Q: What does r2SCAN+rVV10 give for Hg2GeSiAs4 [I-4]?
A: The magnetic moment is 0.00 μB/atom.

Q: What does r2SCAN+rVV10 give for AuSe3W [P-3m1, trigonal]?
A: The magnetic moment is 0.00 μB/atom.

Task: estimate the r2SCAN result for Fe3Si2Y [P6/mmm, hexagonal].
Answer: magnetic moment 0.00 μB/atom

Task: estimate the PBEsol result for CCo3Ni3 [P31m, trigonal].
Answer: magnetic moment 0.62 μB/atom

Task: estimate the r2SCAN result for Sn2Ti [I4/mmm, tetragonal].
Answer: magnetic moment 0.00 μB/atom

Task: estimate the r2SCAN+rVV10 result for S3SnTl4 [P21/c, monoclinic].
Answer: magnetic moment 0.00 μB/atom

Task: estimate the r2SCAN+U result for NiCl2 [Pbcn].
Answer: magnetic moment 0.00 μB/atom

Task: estimate the r2SCAN+U result for GeIn2NiO6 [P-3c1, trigonal].
Answer: magnetic moment 0.00 μB/atom

Q: What does r2SCAN+rVV10 give for Sc2Pd5Bi3 [Pc]?
A: The magnetic moment is 0.00 μB/atom.

Task: estimate the r2SCAN result for AgZn5C3 [P-3].
Answer: magnetic moment 0.00 μB/atom

Task: estimate the r2SCAN result for BaMo2O7 [Pbcm].
Answer: magnetic moment 0.00 μB/atom

Q: What does r2SCAN+rVV10 give for GaS5SnTa [P3m1, trigonal]?
A: The magnetic moment is 0.00 μB/atom.

Task: estimate the r2SCAN+rVV10 result for Al2Co2S5 [P-3m1, trigonal].
Answer: magnetic moment 0.00 μB/atom

Q: What does r2SCAN give for ErO4Ru [P21/c, monoclinic] (remark: 4f moments left out)?
A: The magnetic moment is 0.00 μB/atom.

Q: What does r2SCAN+U give for InTi2RuO5 [P21/m]?
A: The magnetic moment is 0.00 μB/atom.

Task: estimate the r2SCAN+U+rVV10 result for Rb7Mn2I11 [C2/c] (remark: the magnetic order is undecided).
Answer: magnetic moment 0.00 μB/atom